When cluster of 4 Nb atoms on Co(0001) (lowest-energy 2D structure, lying flat) is calculated with RPBE, the smallest Nb-Nb separation within the cluster is 2.63 angstrom, the shortest adsorbate–Co(surface) distance is 2.31 angstrom, the overall charge state of the cluster from Bader charge analysis is 1.66 e, the net spin magnetization of the cluster by Hirshfeld partitioning is 0.2 μB and the metal–support adhesion energy of the whole cluster, with the free cluster held in its adsorbed shape (positive if bound) is 12.06 eV. When rhodium replacing hafnium (Rh(Hf)) in HfZrO₄ (HZO) (space group Pc, #7) (total spin moment of 1 μB in the 0 charge state and 0 μB in the -1 charge state) is calculated with DD-r2SCAN (remark: the host also self-traps holes; from an extrapolated curve; such barriers missed their lab check, and real ones can be far lower), the height of the crossing point above the initial-state minimum in the configuration coordinate diagram, hole capture at q = -1 is 0.59 eV. When the recoil ejection of Si(OH)2 from the surface of Si0.5Ge0.5(100)-(2×1), with one H on each dimer atom, then modified (added O: 13.1 per nm²) (kick along the outward normal to the group Si(OH)2 as a whole, which has 2 Si-O bonds to the surface and whose Si lies 1.80 Å below the highest atom, 1.22 nm² cell at 0 K) is calculated with r2SCAN molecular dynamics (remark: not checked against measurements), the kinetic energy left in the outward centre-of-mass motion of SiO(OH)₂ once free of the surface, estimated for a recoil of 12.34 eV is 0.28 eV, the kinetic energy left in the outward centre-of-mass motion of SiO(OH)₂ once free of the surface, estimated for a recoil of 13.02 eV is 0.86 eV and the kinetic energy left in the outward centre-of-mass motion of SiO(OH)₂ once free of the surface, estimated for a recoil of 13.96 eV is 1.82 eV. When an antimony–silicon defect pair (Sb(Si)–Siᵢ) in Si (silicon) (total spin moment of 1 μB in the +2 charge state and 0 μB in the +1 charge state) is calculated with HSE06 (remark: it has rearranged away from the named sites; the pair isn't bound at some charges), the mass-weighted lattice relaxation ΔQ between the +2 and +1 charge states is 2.26 amu^½ Å and the largest single-atom relaxation between charge states +2 and +1 is 0.33 angstrom. We ran a mean-field microkinetic model on rev-vdW-DF2 (worse than guessing on published processes) on thermal ALD of MoSi2 on Mo/Si-terminated tetragonal MoSi2(110) from Mo(CO)6, then SiHCl3, then H2 (doses: 10 Pa for 2 s then 100 Pa for 10 s then 100 Pa for 10 s, with 5 s purges) (remark: this model missed its lab check; growth from the precursor alone may be false; the model has no sink for the precursor's carbon, so any that stays limits growth; some by-products' volatility is assumed; no growth of MoSi2, with solid SiO2 favoured; that may be false, as this functional puts deposition too far uphill) and found that its net Mo gain per ALD cycle at a substrate temperature of 100 °C is 0.00 atoms/nm², its net Si gain per ALD cycle at a substrate temperature of 100 °C is 0.00 atoms/nm², its net Mo gain per ALD cycle at a substrate temperature of 200 °C is 0.12 atoms/nm² and its net Si gain per ALD cycle at a substrate temperature of 200 °C is 0.23 atoms/nm². When the second transition state in the aqueous cleavage of the B-O bond of [B(OH)3-OSiH3]⁻ (a cluster model of borosilicate glass) by HF (3 further explicit waters, etchant at 1 mol/L, dissociative path; at this point: B-F forms) is calculated with B3LYP-D4/C-PCM, the d(B–O) for the bond to the leaving group is 3.582 angstrom, the imaginary frequency magnitude is 232 1/cm, the forming B–F bond distance is 1.894 angstrom and the entering group–reaction centre–leaving group angle is 42 degrees. We ran rev-vdW-DF2 on the band of the symmetric C-H stretch of CH3 bonded to Si (2 modes per cell) at the reacting site after the step SiMe3Cl → SiMe3* + Cl* on clean α-Al₂O₃(0001) surface (1.4 nm² surface cell) (remark: not checked against measurements; other bonds also changed, which the equation doesn't show; the product may have lower forms) and found that its IIR per cell (E ⊥ surface) is 3.9 km/mol. When Al(CH₃)₂ on aluminum-terminated γ-TiAl(110) with a pre-existing iodine coverage of 7.3 atoms per nm² (supercell area of 1.37 nm²) is calculated with rev-vdW-DF2 (remark: the surface itself rearranges; the layer rearranges into a lower form than its reference; an adsorbed state may be short-lived; the layer has a lower arrangement that the search missed; the search may have missed a lower arrangement of the layer; may include a further rebuilding of the surface), the total net Bader charge summed over the adsorbate atoms is 0.74 e, the adsorption-induced work function change is -0.14 eV and the top harmonic vibrational frequency of the adsorbed species is 3012 1/cm. When an In atom (bonded to 6 O; 3.69 Å from the defect) at an O vacancy holding one H (charge +1; as H on metal; the missing O was bonded to 1 In, 1 Ga and 2 Zn; nearest metals Ga at 1.8 Å, Zn at 2.2 Å, In at 2.5 Å, Zn at 2.9 Å and Ga at 3.2 Å) in amorphous In-Ga-Zn oxide (In:Ga:Zn = 1:1:2) is calculated with LAK on r2SCAN geometries (remark: such values missed their lab check, which had only other elements; a learned potential made the glass), the QCC C_Q for In-115 is -169 MHz. We ran rev-vdW-DF2 on monolayer PtSe2 on a polar monolayer of CuGaP2Se6 (√3×√3 on 1×1 cells, rotated by 30°, the polar layer strained to fit, the polar layer's dipole towards PtSe2, which lies on its side with the Cu) (remark: not checked against measurements; sensitive to the choice of valence shells) and found that its interlayer binding energy is 20.67 meV/Å^2 and its vertical separation between the closest atomic planes of neighboring layers is 2.690 angstrom. We ran RPBE on a single Hf adatom at an A step (with a square microfacet) of Os(0001) (remark: the same calculation in r2SCAN+rVV10 missed its lab check on barriers) and found that its diffusion barrier for hops on the terrace above the step is 0.387 eV, its ledge diffusion barrier, hopping at the foot of the step is 0.769 eV, its step-edge crossing barrier for a downward hop, referenced to the adatom at the upper edge is 0.724 eV, its Ehrlich–Schwoebel barrier for hopping (step-descent saddle energy minus terrace saddle energy) is 0.611 eV, its downhill exchange barrier at the step, from the upper edge is 0.917 eV and its ESB for descent by exchange (descent transition state relative to terrace transition state) is 0.803 eV. We ran RPBE on Ge segregant at the O-terminated Ir(111)/SiO₂(0001) coincidence interface (SiO₂ as α-quartz) (A = 0.83 nm² per solute, coincidence lattice of 13:4 surface meshes, azimuthal rotation 13.9°, SiO₂ strained by -0.4% and -0.4%) (remark: not checked against measurements; an idealized interface, with no sites tried inside the SiO2; the partner has distorted; may depend strongly on the coverage) and found that its solute binding energy at the most stable site relative to a substitutional site in bulk Ir, negative if bound is -1.62 eV. We ran HSE06 on an O vacancy with added H near the interface of SiO2 on Si(001) (1.1 Å into the amorphous SiO2 from interface 1) (remark: one site in one model; one charge is only metastable; the passivant doesn't stay bonded at the defect; this method missed its lab check) and found that its Fermi energy relative to the Si VBM at which charge states +3 and +1 are equally stable is -1.34 eV. When an In atom (bonded to 6 O at 2.08 to 2.41 Å) in amorphous indium-gallium oxide (2:1 In:Ga) (no defects, quench #3) is calculated with r2SCAN with semicore states (remark: such values missed their lab check, which had only other elements; a learned potential made the glass), the QCC C_Q for In-115 is 359 MHz. We ran DD-r2SCAN on an aluminum–vacancy defect pair (Al(Zn)–V(In)) in monoclinic InGaZnO₄ (IGZO) (space group P2/m, #10) (cation-ordered structure, In site coordinated by 6 O, average distance 2.19 Å, total magnetic moment 1 μB for q = -1 and 0 μB for q = -2) (remark: such values missed their lab check) and found that its emission bandwidth at 0 K for electron capture by a center of charge -1 is 0.52 eV and its 0 K emission peak width (FWHM) for capture of a VBM hole by the -2 charge state is 0.48 eV. We ran PBEsol on substitutional Ru on Sc sites at the Al₃Sc(111)/O-terminated α-quartz SiO₂(0001) coincidence interface (A = 0.87 nm² per solute, coincidence lattice of 3:4 surface meshes, azimuthal rotation 30°, SiO₂ strained by 1.7% and 1.7%) (remark: the same calculation in r2SCAN missed its lab check; an idealized interface, with no sites tried inside the SiO2; the partner has distorted; a lower structure may exist; the conductor would break within itself first; the fracture surfaces are metastable; the bare oxygen-rich face may have a lower form) and found that its Rice-Wang ΔW_sep per solute, solute retained on the cleaved Al₃Sc surface (< 0 embrittling) is -0.65 eV. We ran DD-PBE0 + transition-state theory with r2SCAN prefactors on interstitial H in amorphous In-Sn-Zn oxide (In:Sn:Zn = 1:1:1) (mean over sites) (remark: a learned potential made the glass; not checked against measurements; in r2SCAN it would probably ionise first at some sites; a larger cell would probably lower r2SCAN's barrier at some sites) and found that its log10(k/s⁻¹) of the lowest-barrier metal-to-metal H hop at 100 °C, q = -1 is 0.4, its log10(k/s⁻¹) of the lowest-barrier metal-to-metal H hop at 250 °C, q = -1 is 4.1 and its log10(k/s⁻¹) of the lowest-barrier metal-to-metal H hop at 400 °C, q = -1 is 6.2. When molybdenum replacing indium (Mo(In)) in bixbyite indium oxide (charge +1, spin 1, on the In site with 6 O at a mean 2.19 Å, about C2 symmetry, nucleus: In with 6 O at 2.17 to 2.27 Å, 3.38 Å from the atom with the most spin, mean of 2 alike) is calculated with PBEsol on HSE06 geometries (remark: the isotropic part lacks core polarization), the indium-115 isotropic HFC constant is 230 MHz and the b(¹¹⁵In) (A∥ = a + 2b) is 1.51 MHz. When 1.4×10²¹ cm⁻³ Si-doped GaAlAs₂ (P-4m2 host, Ga-site dopant fraction 12.5%) (ordered alloy, periodic dopants in charge state q = 0, undoped lattice parameters from r2SCAN, w/o SOC) is calculated with HSE06 on r2SCAN geometries (remark: not checked against measurements), the Fermi level relative to the conduction band minimum in the rigid-band model of the undoped host with the same number of electrons is 0.515 eV and the rigid-band DOS at EF of the host at the same n-type carrier concentration is 7e+21 per eV per cm³. We ran r2SCAN on an O atom (bonded to 2 In and 2 Zn; 3.63 Å from the defect) at an O vacancy (charge 0; the missing O was bonded to 1 In and 3 Zn; nearest metals In at 1.5 Å, Zn at 1.9 Å, Zn at 2.2 Å, Zn at 2.9 Å and Zn at 3.3 Å) in amorphous indium-zinc oxide (1:1 In:Zn) (remark: such values missed their lab check; a learned potential made the glass) and found that its ¹⁷O NMR quadrupolar coupling parameter C_Q is -1.15 MHz and its quadrupole asymmetry parameter η is 0.40. We ran ωB97M-V//r2SCAN+rVV10 on TaCl₅/wz-ZnO(101̄0) (clean) (coverage 0.75 per nm², reacted: split into TaCl3 (on O and Zn) and 2 × Cl (on Zn), 2 Ta-Cl bonds opened) (remark: not checked against measurements; other products may be lower) and found that its E_ads for reactive adsorption from the gas phase (negative if exothermic) is -4.32 eV. We ran RPBE ΔSCF on r2SCAN+rVV10 geometries on a C atom (in C14H17Ru; bonded to H and C, and to 2 Ir of the surface) of reacted Ru(EtCp)2 (split into C14H17Ru (on Ir) and H (on Ir)) on clean Ir(111) (coverage = 0.98/nm2) (remark: not checked against measurements; other products may be lower) and found that its core-level C 1s binding-energy shift (relative to C bonded to H, 2 C and Ru in gaseous Ru(EtCp)2, the lower in binding energy of 2 such, after adding the adsorbate-free surface's work function) is -0.63 eV. When gaseous CoCp(C2Me2) (name: (2-butyne)(cyclopentadienyl)cobalt) is calculated with binary-encounter-Bethe (BEB) theory on G0W0 levels//ωB97X-D3(BJ) (remark: not checked against measurements; a ground state's spin is unsure), the total ionization cross section at an incident electron energy of 8 eV is 0.0963 Å², the total ionization cross section at an incident electron energy of 10 eV is 0.931 Å², the total ionization cross section at an incident electron energy of 12 eV is 2.28 Å², the total ionization cross section at an incident electron energy of 15 eV is 4.84 Å², the total ionization cross section at an incident electron energy of 20 eV is 10.3 Å² and the total ionization cross section at an incident electron energy of 30 eV is 18.4 Å². We ran PBEsol on rescaled r2SCAN geometries on a carbon interstitial defect (Cᵢ) in hexagonal VSi₂ (vanadium disilicide) (space group P6₂22, #180) (CH₄ and H₂ partial pressures of 1 bar each, compound formation neglected) (remark: not checked against measurements) and found that its log10 of the equilibrium concentration of dissolved C in atoms per host atom at 100 °C is -44.4, its log10 of the equilibrium concentration of dissolved C in atoms per host atom at 400 °C is -22.5 and its log10 of the equilibrium concentration of dissolved C in atoms per host atom at 800 °C is -12.1.